Calculations on CSe₂ (#62) with r2SCAN+rVV10 yield an energy of formation of 0.68 eV/atom. Calculations on Cs₂NaMnH₆ (#164) (parallel magnetic moments) with BLYP yield a largest spin moment on one atom of 2.032 μB.